Calculated properties

AlHgInS2Te2 (C2, #5) by DFT (PBEsol) (remark: without LO-TO splitting) → highest phonon wavenumber at q = 0 (without LO–TO splitting) 434 cm-1
orthorhombic Br3CsPb (Pnma, #62) by DFT-LDA → calculated lowest direct bandgap 2.781 eV